Task: estimate the HSE06 result for Zr3TiIn2C2 (space group P3m1).
Answer: cell volume per atom 17.4 Å^3/atom

Task: estimate the PBEsol result for TaNbSi₃C₅ (space group P3m1, #156) (at 6 GPa).
Answer: cell volume per atom 11.5 Å^3/atom

Task: estimate the BLYP result for RbLiSnCl₆ (space group P312, #149) (at 4 GPa).
Answer: direction-averaged optical dielectric constant 2.992, static refractive index n(0) averaged over directions 1.730 and extraordinary minus ordinary refractive index -0.056

Q: What does optB88-vdW give for LuCuOS (space group R-3m)?
A: The theoretical Eg^dir is 1.544 eV.

Q: What does PBEsol give for ordered In₀.₂₅Al₀.₇₅P₀.₅Sb₀.₂₅As₀.₂₅ (space group Amm2, #38) (at 3 GPa) (remark: without LO-TO splitting)?
A: The highest phonon wavenumber at q = 0 (without LO–TO splitting) is 415 cm^-1.

Q: What does r2SCAN give for Zn4SSe2Te (space group Pmm2)?
A: The theoretical band gap is 1.59 eV.

Task: estimate the PBEsol result for Pb₃ZnSTe₃ (space group Amm2, #38).
Answer: minimum optical phonon frequency ω_min at the Γ point (imaginary modes negative) 30.02 cm^-1

Task: estimate the HSE03 result for Au₂PdSn (space group R3m, #160).
Answer: DOS within ~0.2 eV of EF 0.336 states/eV per atom and mean carrier speed at the Fermi energy 9.605 10⁵ m/s

Q: What does r2SCAN give for Cu₂CdSnSeTe₃ (space group Cm, #8) (uniaxial strain ε = +1.5% along [010])?
A: The strain energy Es is 1.168 meV/atom and the σ (uniaxial, tension positive) is 0.861 GPa.

Task: estimate the r2SCAN result for SrFe₂C₂ (space group I4/mmm, #139).
Answer: mass density 5.856 g/cm^3, average nearest-neighbor distance 2.137 angstrom, unit cell dimension a 3.485 angstrom, c lattice constant 10.43 angstrom and mean Fe-site bond distance (CN = 4) 1.901 angstrom

Q: What does rVV10 give for Ir3PtCu4 (space group P4/mmm) (remark: doubtful: it includes the strain energy of another functional's geometry)?
A: The formation enthalpy is 0.20 eV atom⁻¹.

Task: estimate the r2SCAN result for Sn₂C (space group I4̄m2, #119) (remark: without LO-TO splitting).
Answer: highest phonon wavenumber at q = 0 (without LO–TO splitting) 648 cm^-1